Simulation summary

[rev-vdW-DF2] SiH3Cl* dissociating to SiH3* + Cl* on Ni/Si-terminated NiSi(111) at 1.9 Me-amd/nm², 1.54 nm² cell, Me-amd: N,N'-dimethylacetamidinate (remark: this method missed its lab check on clean surfaces' barriers; the saddle has no imaginary mode on a rigid slab; the layer rearranges into a higher form than its reference, and a lower one may exist; the search may have missed a lower arrangement of the layer; a lower path, on which other bonds change too, may exist; the barrier may be too low, as DFT didn't follow the whole path; getting through the layer probably has a higher barrier): transition-state energy relative to the gas-phase reactant = 0.02 eV
[r²SCAN+rVV10//rev-vdW-DF2] *MoF5 → *MoF4 + *F on Mo(110) predosed with oxygen to 10.7 atoms nm⁻², supercell area of 1.12 nm² (remark: the same calculation in rev-vdW-DF2 missed its lab check on clean surfaces' barriers; the layer has a lower arrangement that the search missed; the barrier may be too high, as the path starts above the reactants' lowest state; the layer rearranges into a higher form than its reference, and a lower one may exist): transition-state energy relative to the gas-phase reactant = -1.17 eV, ETS(covered) − ETS(clean), both relative to the gas phase = 3.27 eV
[RPBE//rev-vdW-DF2] the reaction Rh(CH2CHCH2)(CO)2* → Rh(CH2CHCH)(CO)2* + H* on Si-terminated MnP-type RhSi(011) (axes b < a < c) precovered with 12.6 Si per nm², 1.58 nm² cell (remark: the surface itself rearranges; the search may have missed a lower arrangement of the layer): transition-state energy relative to the gas-phase reactant = 0.78 eV
[rev-vdW-DF2] reaction RuCp2* → Ru(Cp)* + (Cp)* on Ru(10-15) precovered with 1.8 (Cp) per nm², supercell area of 1.69 nm² (remark: this method missed its lab check on clean surfaces' barriers): transition-state energy relative to the gas-phase reactant = -2.40 eV
[optB88-vdW//rev-vdW-DF2] bond cleavage in CoCl2* yielding CoCl* and Cl* on the Al/Co-terminated (110) facet of CoAl decorated with Co adatoms at 17.6 nm⁻², supercell area of 0.91 nm² (remark: the same calculation in rev-vdW-DF2 missed its lab check on clean surfaces' barriers; the barrier may be too high, as the path starts above the reactants' lowest state): transition-state energy relative to the gas-phase reactant = -3.47 eV
[RPBE//rev-vdW-DF2] dissociation of adsorbed AlI3 into adsorbed AlI2 and I on Al/Rh-terminated RhAl(110) with 11.9 preadsorbed F atoms per nm², supercell area of 1.01 nm² (remark: the layer has a lower arrangement that the search missed; the saddle has no imaginary mode on a rigid slab; the surface itself rearranges; counts from the reactant's rearranged layer; may include a further rebuilding of the surface; any barrier to entering the layer is left out): transition-state energy relative to the gas-phase reactant = -0.69 eV
[rev-vdW-DF2] dissociation of adsorbed AlI3 into adsorbed AlI2 and I on Al/Ir-terminated IrAl(110) with 9.8 preadsorbed F atoms per nm², supercell area of 1.02 nm² (remark: this method missed its lab check on clean surfaces' barriers; the layer has a lower arrangement that the search missed; the barrier may be too high, as the path starts above the reactants' lowest state; the saddle has no imaginary mode on a rigid slab; the surface itself rearranges; the layer rearranges into a higher form than its reference, and a lower one may exist; the search may have missed a lower arrangement of the layer; may include a further rebuilding of the surface): transition-state energy relative to the gas-phase reactant = -3.02 eV
[rev-vdW-DF2] *CH3OH → *CH2OH + *H on Rh(111) predosed with oxygen to 11.9 atoms nm⁻², supercell area of 1.01 nm² (remark: this method missed its lab check on clean surfaces' barriers; the barrier may be too high, as the path starts above the reactants' lowest state; any barrier to entering the layer is left out): transition-state energy relative to the gas-phase reactant = 0.28 eV
[r²SCAN+rVV10//rev-vdW-DF2] the reaction Ir(EtCp)(cod)* → Ir(EtCp)* + cod* on Ir(211) precovered with 7.7 O per nm², 1.82 nm² cell, cod: 1,5-cyclooctadiene (remark: the same calculation in rev-vdW-DF2 missed its lab check on clean surfaces' barriers; any barrier to entering the layer is left out): transition-state energy relative to the gas-phase reactant = -1.46 eV
[r²SCAN+rVV10//rev-vdW-DF2] adsorbed SiH2Cl2 → adsorbed SiH2Cl + adsorbed Cl on Co/Si-terminated CoSi(100) bearing 0.6 iPr-dad ligands per nm², 1.56 nm² cell, iPr-dad: 1,4-diisopropyl-1,4-diazabutadiene (remark: the same calculation in rev-vdW-DF2 missed its lab check on clean surfaces' barriers; the barrier may be far too high, as the path may not begin at the reactant's lowest pose; the slab's lower magnetic state isn't used): transition-state energy relative to the gas-phase reactant = -1.65 eV
[RPBE//rev-vdW-DF2] Co(CH2CHCH2)(CO)3(ads) → Co(CH2CHCH2)(CO)2(ads) + CO(ads) on Co(0001) (remark: it probably has a faster way to split; the saddle is mainly another motion than the bond's breaking): transition-state energy relative to the gas-phase reactant = -0.09 eV
[RPBE//rev-vdW-DF2] the reaction Ru(tmm)(CO)3* → Ru(CH2C(CH)CH2)(CO)3* + H* on Al-terminated RuAl(100) precovered with 5.0 C2H5 per nm², 1.61 nm² cell, tmm: trimethylenemethane: transition-state energy relative to the gas-phase reactant = 4.82 eV
[RPBE//rev-vdW-DF2] reaction Ni(dmap)2* → Ni(dmap)* + dmap* on Al/Ni-terminated NiAl(110) precovered with 7.3 CH3 per nm², 1.64 nm² cell, dmap: 1-dimethylamino-2-propoxide (remark: only an estimate, as no saddle converged; DFT didn't follow the whole path): transition-state energy relative to the gas-phase reactant = 3.35 eV
[rev-vdW-DF2] the reaction Ti(N(CH3)2)3(Cp)* → Ti(N(CH3)2)2(Cp)* + N(CH3)2* on Si-terminated C54-TiSi2(111) precovered with 8.8 Cl per nm², 1.82 nm² cell (remark: this method missed its lab check on clean surfaces' barriers; the surface itself rearranges; counts from the reactant's rearranged layer; the top may be too high, as its layer is in a higher form than the reactant's; may include a further rebuilding of the surface; any barrier to entering the layer is left out): transition-state energy relative to the gas-phase reactant = 0.15 eV
[rev-vdW-DF2] reaction TiCpCl3* → Ti(cyclo[CCHCHCHCH])Cl3* + H* on Al-terminated γ-TiAl(110) precovered with 17.5 Al per nm², supercell area of 1.37 nm² (remark: this method missed its lab check on clean surfaces' barriers; the barrier may be too low, as DFT didn't follow the whole path; the saddle is mainly another motion than the bond's breaking): transition-state energy relative to the gas-phase reactant = -0.01 eV
[RPBE//rev-vdW-DF2] elementary step Si3H8* → SiH3SiHSiH3* + H* on the Si termination of NbSi2(10-12) at 16.9 nm⁻² Nb precoverage, supercell area of 1.53 nm² (remark: the surface itself rearranges; the layer rearranges into a lower form than its reference; the layer is metastable; only an estimate, as no saddle converged; a reactant or product has no intact minimum): transition-state energy relative to the gas-phase reactant = -1.47 eV, ETS(covered) − ETS(clean), both relative to the gas phase = -1.51 eV
[optB88-vdW//rev-vdW-DF2] reaction Si3H8* → SiH3SiH2SiH2* + H* on Ni-terminated δ-Ni2Si(100) (axes b < a < c) precovered with 5.7 Cl per nm², supercell area of 1.05 nm² (remark: the same calculation in rev-vdW-DF2 missed its lab check on clean surfaces' barriers): transition-state energy relative to the gas-phase reactant = -1.16 eV, ETS(covered) − ETS(clean), both relative to the gas phase = 2.03 eV
[rev-vdW-DF2] reaction Cu(hfac)(cod)* → Cu(cod)* + hfac* on Al-terminated θ-CuAl2(001) precovered with 3.8 C2H5 per nm², 1.83 nm² cell, cod: 1,5-cyclooctadiene, hfac: hexafluoroacetylacetonate (remark: this method missed its lab check on clean surfaces' barriers; the layer rearranges into a higher form than its reference, and a lower one may exist): transition-state energy relative to the gas-phase reactant = -2.13 eV
[optB88-vdW//rev-vdW-DF2] the reaction SiH3N(C(CH3)(NCH3))(CH3)* → Me-amd* + SiH3* on Ni(111), Me-amd: N,N'-dimethylacetamidinate (remark: the same calculation in rev-vdW-DF2 missed its lab check; it probably has a faster way to split; only an estimate, as no saddle converged; a reactant or product has no intact minimum): transition-state energy relative to the gas-phase reactant = -0.40 eV
[rev-vdW-DF2] iodine transfer to the surface (TaI5* → TaI4* + I*) on Al-terminated Al3Ta(110) with an initial Al adatom density of 17.2 nm⁻², supercell area of 1.4 nm² (remark: this method missed its lab check on clean surfaces' barriers): transition-state energy relative to the gas-phase reactant = -2.00 eV, ETS(covered) − ETS(clean), both relative to the gas phase = 0.56 eV
[RPBE//rev-vdW-DF2] elementary step SiCl4* → SiCl3* + Cl* on the Si termination of Mo3Si(110) at 5.9 nm⁻² I precoverage, supercell area of 1.35 nm² (remark: the layer rearranges into a higher form than its reference, and a lower one may exist; DFT didn't follow the whole path): transition-state energy relative to the gas-phase reactant = 4.23 eV
[RPBE//rev-vdW-DF2] the reaction Si2Cl6* → 2 SiCl3* on Si-terminated PtSi(011) (axes b < a < c) precovered with 3.8 PF3 per nm², 1.58 nm² cell (remark: the layer has a lower arrangement that the search missed; the surface itself rearranges; only an estimate, as no saddle converged): transition-state energy relative to the gas-phase reactant = 3.33 eV
[r²SCAN+rVV10//rev-vdW-DF2] reaction Sc(N(CH3)2)3* → Sc(N(CH3)2)2* + N(CH3)2* on Al/Sc-terminated Al3Sc(111) precovered with 3.4 N(CH3)2 per nm², supercell area of 2.03 nm² (remark: the same calculation in rev-vdW-DF2 missed its lab check on clean surfaces' barriers; the layer rearranges into a higher form than its reference, and a lower one may exist): transition-state energy relative to the gas-phase reactant = -0.20 eV, ETS(covered) − ETS(clean), both relative to the gas phase = 1.99 eV
[optB88-vdW//rev-vdW-DF2] reaction SiH3N(CH3)2* → N(CH3)2* + SiH3* on Ru/Si-terminated CsCl-type RuSi(110) precovered with 16.5 Ru per nm², supercell area of 0.97 nm² (remark: the same calculation in rev-vdW-DF2 missed its lab check on clean surfaces' barriers; the program warned about an electronic state; the path may rise further; only an estimate, as no saddle converged; a reactant or product has no intact minimum; further bonds break past the saddle): transition-state energy relative to the gas-phase reactant = -0.72 eV